Calculated properties

Q: What does r2SCAN meta-GGA give for NaPt3B2 (P6/mmm)?
A: The solar absorptance αs (flat surface) is 41 %, the plasmonic FOM (−Re ε/Im ε) at 633 nm is 0.14, the R at 633 nm is 56 %, the daylight transmittance at a film thickness of 10 nm is 28 % and the absolute reflectance anisotropy between polarizations at 633 nm is 19 points.

Task: estimate the r2SCAN meta-GGA result for monoclinic TiNbS6 (Pm, #6).
Answer: solar absorptance αs (flat surface) 64 %, plasmonic FOM (−Re ε/Im ε) at 633 nm 0.00, R at 633 nm 25 % and daylight transmittance at a film thickness of 10 nm 61 %